First-principles data

4H-SiC, defect pair of aluminum incorporated on the silicon sublattice and an interstitial hydrogen atom, 4H polytype, charge -1, spin 1/2, on the quasi-cubic site of Si, about Cs symmetry, nucleus: Al with 4 C at 1.97 to 1.99 Å, part of the defect, 2.38 Å from the atom with the most spin by DD-PBE0 on HSE06 geometries (remark: this charge is never the stable one; the isotropic part lacks core polarization) -> isotropic ²⁷Al hyperfine coupling a 27.4 MHz, axial ²⁷Al hyperfine coupling b (A∥ = a + 2b) 1.96 MHz
amorphous Al2O3 with 7.2 OH groups/nm², surface O atom (bonded to Al, and to C of the adsorbate; accepting an H bond from O; 0.7 Å below the adsorbate-free surface's top heavy atom) beside reacted MeCHO (bonded to the surface, from which H2O came loose), coverage 0.90 per nm² by r2SCAN+rVV10 (remark: one small patch, and a learned potential made the glass; the surface is metastable, as it has a lower form; other products may be lower) -> bond length O-Al 1.82 Å, bond length O-C (to the adsorbate) 1.38 Å, hydrogen-bond length from H to its acceptor (accepted from O) 1.66 Å